DFT results

| crystal | space group | functional | energy of mixing from Sr2AsH and Ca2AsH in the P4/mmm structure [meV/atom] |
|---|---|---|---|
| orthorhombic AsCaHSr | Pmmm, #47 | PBEsol | 23.00 |